DFT results

According to r2SCAN+D4, the Bi<sub>3</sub>SbTe<sub>6</sub>(20-5) surface (P2<sub>1</sub>/m) (remark: may be polar) has a γ<sub>surf</sub> of 0.21 J m-2. According to r2SCAN+rVV10, the indium antimonide(001) surface (P4/nmm) has a γ<sub>surf</sub> of 0.30 J m-2. According to r2SCAN+rVV10, the K<sub>2</sub>Si(0001) surface (R-3m) has a γ<sub>surf</sub> of 0.22 J m-2. According to r²SCAN, the Mg<sub>2</sub>Rh<sub>5</sub>SiB<sub>2</sub>(210) surface (P4/mbm) has a γ<sub>surf</sub> of 2.21 J m-2.